Simulation summary

According to DFT (LDA), a (110)-oriented tetragonal Fe-Ni compound FeNi5 surface in #123 (5.2 Å thick film) has a net magnetic moment of 1.04 μB per atom.